We ran DFT-PBEsol on Al substituting for Si in TiSiO4 [F-43m] (1 in 4) and found that its energy of substitution is 2.6 eV. When the Pt_Ir defect in Ca₂IrRh₃ [No. 166] (site fraction 1/4) is calculated with DFT-HSE06 (remark: doubtful: it includes the strain energy of another functional's geometry), the energy of substitution is -1.0 eV. We ran DFT-HSE06 on the N_C defect in YAlCO [No. 166] (site fraction 1/8) (remark: doubtful: it includes the strain energy of another functional's geometry) and found that its energy of substitution is -1.7 eV. When the In_Mg defect in CaMgCu [No. 14] (site fraction 1/8) is calculated with DFT-r2SCAN, the energy of substitution is -0.8 eV.